When Mo at the Zr position (14-fold site) in Zr₅Si₃ (Fmmm) (1/20 substitution) is calculated with LDA, the average DOS within approximately ±0.4 eV of the Fermi level is 0.908 states/eV per atom. When a neutral vacant Ca site (7-fold site) in Ca₃RhZn₃ (P-1) (pure-element reservoirs, 28-atom supercell) is calculated with HSE06 (remark: doubtful: it includes the strain energy of another functional's geometry), the ΔE_f is 0.68 eV. We ran r²SCAN on Cs₂KMoBr₃Cl₃ (Fmm2) (remark: doubtful) and found that its CBM effective mass is 1.86 mₑ. We ran GGA-PBEsol on the TiMo₃(010) surface (Cmmm) (film thickness 4.5 Å) and found that its calculated band gap is 0.00 eV. When Sr substituting for Ba in BaAg2BiAs (P4/nmm) (1 in 8) is calculated with rev-vdW-DF2, the average DOS within approximately ±0.4 eV of the Fermi level is 0.268 states/eV per atom. We ran HSE06 on the (110) surface of BaAu2 (I41/amd) (7.8 Å film) (remark: doubtful: the k-mesh, or the interpolation on it, may be too coarse) and found that its average DOS within approximately ±0.2 eV of the Fermi level is 0.263 states/eV per atom. When the ZrHgS₂(11-20) surface (R-3m) (film thickness 3.6 Å) is calculated with r²SCAN, the ionisation energy is 5.63 eV. When a (010) slab of CaMg₂Cu₂ (thickness: approx. 9 Å, indexing: ordered cell, substitution: Hg for outermost Mg) is calculated with HSE06, the average DOS within approximately ±0.2 eV of the Fermi level is 0.428 states/eV per atom.